DFT results

crystal & symmetry & system & theory & remark & result \\
\hline
Mg$_6$Pt$_5$Au & P2/m & Sn replacing Mg (Sn$_{Mg}$) (next to 2 Au, 4 Mg and 6 Pt), sublattice concentration 1/12 & PBEsol & - & density of states within about 0.4 eV of the Fermi level 0.265 states/eV per atom \\
IrP$_2$ & P2$_1$/c & (010) surface, d$_{slab}$ = 11.6 Å & rev-vdW-DF2 & doubtful: it includes the strain energy of another functional's geometry & surface energy 2.1 J/m2 \\
YZn$_2$Ga$_2$ & I4/mmm & (100) surface, d$_{slab}$ = 12.1 Å & vdW-DF3-opt2 & - & density of states within about 0.2 eV of the Fermi level 0.379 states/eV per atom \\
CaNi$_2$O$_5$ & Pmmn & - & vdW-DF2 & - & net moment 0.2 μB/atom \\
HfTiS2Se2 & C2/m & - & SCAN+rVV10 & - & calculated band gap 0.2 eV \\
NaAlSi & P4/nmm & (100) surface, 10.3 Å film & r2SCAN & - & density of states within about 0.2 eV of the Fermi level 0.126 states/eV per atom \\
NpPt & Cmcm & - & LDA & - & net moment 1.9 μB/atom \\
Ba$_2$LaIrO$_6$ & R$\bar{3}$ & F replacing O (F$_{O}$), sublattice concentration 1/18 & HSE06 & - & substitution energy -1.8 eV \\